Calculated properties

crystal; space group; system; method; remark; result
AlN; -; Sr on the Al site, charge +1, spin 1, about Cs symmetry, nucleus: Al with 4 N at 1.85 to 1.90 Å, 1.9 Å from the atom with the most spin, mean of 4 alike; DD-PBE0 on HSE06 geometries; the isotropic part lacks core polarization; "²⁷Al Fermi contact coupling A_iso -13.1 MHz; ²⁷Al anisotropic hyperfine constant b (A∥ = a + 2b) 0.39 MHz"
gas-phase dissociative ionization e⁻ + Nb(O)Et3 → NbEt3 + O⁺ + 2 e⁻; -; -; r2SCAN-D4//ωB97X-D3(BJ); not checked against measurements; 0 K thermochemical threshold energy 21.62 eV
the reaction (CH3)3CNH2* → CH3C(CH2)(CH3)NH2* + H* on Mo(110) precovered with 1.1 PhMe per nm²; -; 1.75 nm² cell; rev-vdW-DF2; -; "stretched C-H bond length in the TS geometry (bond breaking) 1.53 Å; transition-state imaginary-mode wavenumber with immobile slab atoms, sign dropped 1055 cm⁻¹; Bader charge on the adsorbate in the transition state (net) -0.38 e; zero-point energy correction to the forward activation energy -0.18 eV"
amorphous mixed oxide of indium, gallium and zinc in the atomic proportions 4:1:1; -; "In atom (with a share of the trapped electrons; neighbours O at 2.19, 2.22, 2.38 and 2.50 Å; nearest metal Ga at 2.70 Å; 1.72 Å from the defect) at an O vacancy holding one H (charge -1; as H on metal; the missing O was bonded to 2 In, 1 Ga and 1 Zn; nearest metals In at 1.7 Å, Ga at 1.8 Å, Zn at 2.3 Å, In at 2.5 Å and Zn at 3.8 Å)"; r2SCAN ΔSCF; "not checked against measurements; a learned potential made the glass; metals trap two of the electrons, and in HSE06 such forms are almost never as stable as charge +1; without the cell's charged background, about 0.2 eV higher per unit of positive charge"; In 3d chemical shift in binding energy, referenced to the average of all In sites in the defect-free film 0.24 eV
amorphous In-Zn oxide (In:Zn = 5:1); -; "In atom (bonded to 5 O; to 6 O without the defect; 3.68 Å from the defect) at interstitial H (charge -1; as H on metal; nearest metals In at 1.9 Å, In at 2.0 Å, In at 2.9 Å, In at 3.1 Å and In at 3.3 Å)"; DFT (r2SCAN); "not checked against measurements; a learned potential made the glass; usually not the lowest form at this charge; includes a lasting rearrangement of the glass; without the cell's charged background, about 0.2 eV higher per unit of positive charge; with the core hole its sign may differ"; "initial-state chemical shift of the In 1s binding energy from its mean in the defect-free film 0.35 eV; initial-state indium 1s core-electron binding energy minus that of the same atom without the defect 0.35 eV"
aqueous half-reaction [TiOCl3(OH)]²⁻ + H2O + H⁺ + e⁻ ⇌ [TiCl3(OH)2(H2O)]²⁻; -; -; r2SCAN-D4/SMD//B3LYP-D4 with 12 explicit outer waters; the method's mean absolute error on like measurements is 0.30 V; standard redox potential (vs. SHE) -0.44 V
an N dangling bond (backed by two Si) with O in place of the N near the interface of Si3N4 on the polar faces of Al0.25Ga0.75N; -; 1.8 Å into the amorphous Si3N4 from interface 2, the N face, (000-1), of Al0.25Ga0.75N against Si3N4; TASK; "one site in one model; one charge is only metastable; a nearby site is lower; a lower state of another sort isn't counted; the same calculation in HSE06 missed its lab check"; ε(0/-1) − E_VBM, Al0.25Ga0.75N 5.03 eV
the reaction 7/3 Ti(C6H6)2(g) + 7 SiH2Cl2(g) → TiSi2(s) + 4/3 TiCl3(g) + 7/3 C6H6(g) + 5 SiCl2(g) + 7 C2H2(g) + 7 H2(g); -; -; CCSD(T) with measured sublimation enthalpies and rev-vdW-DF2's formation energy of the solid; -; ΔH_298K for the reaction 20.37 eV
bare (100)-oriented copper surface; -; Cl atom (bonded to 4 Cu of the surface) of adsorbed atomic Cl, adsorption density 0.99 nm⁻²; RPBE ΔSCF on r2SCAN+rVV10 geometries; not checked against measurements; ΔBE(Cl 2p3/2) vs. Cl bonded to H in HCl(g) (adsorbate-free surface work function Φ added) -4.27 eV
hydroxylated (-111) face of monoclinic-phase ZrO2 bearing 4.5 bridging OH groups per square nanometer; -; "F atom (bonded to C; one of 2 alike) of intact adsorbed hexafluorobutadiene, adsorption density 0.75 nm⁻²"; r2SCAN ΔSCF on r2SCAN+rVV10 geometries; not checked against measurements; "gas-phase-referenced F 1s CLS (C4F6, F bonded to C, F–C 1.31 Å) -1.70 eV; initial-state part of the F 1s shift (relative to F bonded to C in gaseous C4F6, F-C 1.31 Å) -0.72 eV; final-state (screening) part of the F 1s shift (relative to F bonded to C in gaseous C4F6, F-C 1.31 Å) -0.98 eV"
the aqueous cleavage of the Si-Ge bond of SiH(GeH3)(OH)-GeH3 (a cluster model of SiGe) by water (helped by NH3); -; 3 further explicit waters, etchant at 1 mol/L, associative path; B3LYP-D4/C-PCM; "this method missed its lab check; ωB97M-V's barriers for Ge and SiGe are far above those from measured etch rates"; free energy difference at 25 °C between the two points that fix the ωB97M-V barrier (upper minus lower) 61.1 kJ mol⁻¹
GaAs; -; N on the As site next to a Ga-on-As antisite defect, charge 0, spin 1, about Cs symmetry, nucleus: As with 4 Ga at 2.45 to 2.47 Å, 4.02 Å from the atom with the most spin, mean of 2 alike, the lower in isotropic coupling's size of 2 such; PBEsol on HSE06 geometries; the ground state is unsure; "quadrupole coupling constant e²qQ/h of ⁷⁵As 8.15 MHz; site spin magnetisation (Voronoi-cell integration) 0.043 electrons"
TaAl3; I4/mmm; D022 structure, [100] tensile loading, all other stress components relaxed to zero; DFT (r2SCAN); "not checked against measurements; approximate; only a few wavevectors were tested"; "σ_true at first loss of stability (by phonon softening) 23.1 GPa; nominal tensile strain at the onset of instability 13.5 %"
H-terminated Si(111); -; reaction GeH3(g) + H* → GeH4(g) (abstraction by a radical) at a surface Si atom, 1.15 nm² simulation cell; rev-vdW-DF2//r2SCAN+rVV10; not checked against measurements; "binding energy before reaction (negative if bound) -0.21 eV; ΔE_rxn from the separated reactants to the separated products -0.26 eV; E(adsorbed products) − E(separated reactants), before desorption -0.42 eV; E_des (product) 0.16 eV"
GaN; -; interstitial Mo, charge +3, spin 3/2, about Cs symmetry, nucleus: Ga with 4 N at 1.94 to 1.96 Å, 3.89 Å from the atom with the most spin; DD-PBE0 on HSE06 geometries; -; "⁶⁹Ga quadrupole coupling constant 10.6 MHz; site spin magnetisation (Voronoi-cell integration) 0.012 electrons"
the reaction SiH3Br* → SiH2Br* + H* on Sc/Si-terminated ScSi(010) (axes c < a < b); -; -; harmonic transition-state theory on r2SCAN+rVV10//rev-vdW-DF2; "the same calculation in rev-vdW-DF2 missed its lab check on barriers; it probably has a faster way to split; no saddle was found on the path"; log10 of the reactive sticking probability at 300 °C 0.0